Simulation summary

Within PBEsol, La<sub>4</sub>Zn<sub>4</sub>Ge<sub>2</sub>InSn (#44) is found to have a DOS near E<sub>F</sub> (about ±0.4 eV) of 0.737 states/eV per atom and a frequency of the highest optical mode at Γ in the computed cell of 235.2 cm^-1.

Within PBEsol+SOC, Ni<sub>3</sub>Co<sub>3</sub>Nb<sub>2</sub> (#21) is found to have a DOS near E<sub>F</sub> (about ±0.4 eV) of 1.044 states/eV per atom, a largest atomic spin magnetic moment of 0.960 μ_B and a maximum absolute local orbital moment of 0.052 μ_B.

V<sub>4</sub>SiTe<sub>8</sub> (#216) was studied in PBEsol, where its DOS near E<sub>F</sub> (about ±0.4 eV) equals 0.544 states/eV per atom, its spin polarization near the Fermi level equals -22.59 % and its largest atomic spin magnetic moment equals 1.026 μ_B.

Within LDA (VWN), Heusler InAg<sub>2</sub>La is found to have a DOS near E<sub>F</sub> (about ±0.4 eV) of 0.470 states/eV per atom.